crystal; space group; case; functional; remark; result
WN; Pm-3m; interstitial C, under 1 bar each of CH4 and H2, if no compound forms; PBEsol on rescaled r2SCAN geometries; not checked against measurements; "log10 of the carbon solubility (atoms per host atom) at 100 °C -10.5; log10 of the carbon solubility (atoms per host atom) at 400 °C -3.9"
tantalum disilicide (TaSi2); P6222; C_i defect, CH4 and H2 partial pressures of 1 bar each, compound formation neglected; PBEsol on rescaled r2SCAN geometries; not checked against measurements; "log10 of the carbon solubility (atoms per host atom) at 100 °C -54.2; log10 of the carbon solubility (atoms per host atom) at 400 °C -27.9; log10 of the carbon solubility (atoms per host atom) at 800 °C -15.4"
rhodium monosilicide (RhSi); Pnma; C_i defect, CH4 and H2 partial pressures of 1 bar each, compound formation neglected; RPBE on rescaled r2SCAN geometries; not checked against measurements; "log10 of the carbon solubility (atoms per host atom) at 100 °C -51.2; log10 of the carbon solubility (atoms per host atom) at 400 °C -26.1; log10 of the carbon solubility (atoms per host atom) at 800 °C -14.1"
nickel monosilicide (NiSi); Pnma; C_i defect, CH4 and H2 partial pressures of 1 bar each, compound formation neglected; r2SCAN+rVV10 on rescaled r2SCAN geometries; not checked against measurements; "log10 of the carbon solubility (atoms per host atom) at 100 °C -48.9; log10 of the carbon solubility (atoms per host atom) at 400 °C -24.8; log10 of the carbon solubility (atoms per host atom) at 800 °C -13.3"